formula	space group	system	theory	remark	net μ_spin per cell [Bohr magnetons]	largest local spin magnetic moment μ_spin [Bohr magnetons]
Sn2PtS4Se2	#156	Sb_{Se} defect (next to 3 Pt), 12.5% Sb	LDA	doubtful: the moment doesn't fit the electron count, so bands are partly filled on this k-mesh	0.679	0.133